| crystal | symmetry | theory | N(EF) divided by the mean N(E) on the fuller side | electronic density of states (DOS) averaged over the fuller side [per eV per atom] |
|---|---|---|---|---|
| Zr5RhSb3 | P63/mcm | r2SCAN | 1.22 | 0.71 |
| ScZnAl | Cmcm, no. 63 | r2SCAN | 1.20 | 0.54 |
| LuPtAl | Pnma, no. 62 | r2SCAN | 0.86 | 0.45 |
| CsCl-type LuPd | Pm-3m | r2SCAN | 0.74 | 0.70 |